Ti6Ta2Mo (11-20) [No. 147], film thickness 11.8 Å by r2SCAN meta-GGA → electron work function 3.50 eV
Heusler TiCo2Al [No. 225] by HSE06 hybrid DFT (remark: doubtful: the average over energy may be far from the value at the Fermi level itself, and can even change the other way) → spin polarisation in the vicinity of the Fermi level 51.68 %
Mn4ZnGaC2 [No. 187], neutral antisite Mn on the Ga sublattice, vs. pure elements, 32 atoms/cell by PET-OMat-S (machine-learned potential) → defect formation enthalpy ΔHf 0.94 eV
In3Al3PAs5 [No. 146], Al-site Sn (site 3 of 3), on 1 of 6 sublattice sites by r2SCAN meta-GGA (remark: doubtful) → total spin magnetic moment of the cell 0.255 Bohr magnetons, highest spin moment of any atom 0.041 Bohr magnetons
delta-Ni2Al3 [P-3m1] by DFT-LDA → D(E) averaged from about 0.4 eV below to about 0.4 eV above EF 0.283 states/eV per atom
MgCd2Hg2S5 [I-4m2], (100) surface, 4.1 Å film by DFT (PBEsol) → surface formation energy 0.32 J m⁻²
delafossite AgAlO2 (10-10) [No. 166], film thickness 5.8 Å by PET-MAD-S 1.6 (machine-learned potential) → surface formation energy 2.60 J m⁻²
Sr2V2O7 [No. 12], vanadium-site Nb, on 1 of 6 sublattice sites by r2SCAN meta-GGA (remark: doubtful: two programs disagree under PBEsol) → ΔE_sub -0.50 eV
Ti2NbZn [P4/mmm], neutral Zn-on-Ti antisite, 32-atom cell by r2SCAN+D3(BJ) → D(E) averaged from about 0.4 eV below to about 0.4 eV above EF 0.944 states/eV per atom
La5Ir2O12 [No. 12], Ir-site Mn, on 1 of 4 sublattice sites by HSE12s → D(E) averaged from about 0.4 eV below to about 0.4 eV above EF 0.001 states/eV per atom, total spin magnetic moment of the cell 2 Bohr magnetons, highest spin moment of any atom 2.888 Bohr magnetons
CaIr2GaSi [No. 129] by PET-MAD-S 1.6 (machine-learned potential) → mean atomic volume 17.3 Å^3/atom
Ti3FeRh2 (1 0 1) [No. 123], film thickness 11.2 Å by HSE06 hybrid DFT → electron work function 3.40 eV
In2AlTe4 [No. 121], In-site Bi, on 1 of 8 sublattice sites by r2SCAN meta-GGA (remark: doubtful: it relaxed to a cell whose proportions differ from the given one's by over 8%) → ΔE_sub 0.88 eV
VFeSb [No. 194], neutral Sb vacancy, 36 atoms per supercell by PBEsol+DMFT → largest lasting magnetic moment of any d shell in the paramagnetic regime 1.876 Bohr magnetons, instantaneous d-shell moment (maximum over sites) 2.336 Bohr magnetons
Mg3Y3PtPd2 [No. 157], neutral antisite Pt on the Y sublattice, vs. pure elements, 54 atoms/cell by MACE-MPA-0 (machine-learned potential) → defect formation enthalpy ΔHf 0.86 eV
ZrIrGa2 [No. 63] by HSE06 hybrid DFT → D(E) averaged from about 0.4 eV below to about 0.4 eV above EF 0.353 states/eV per atom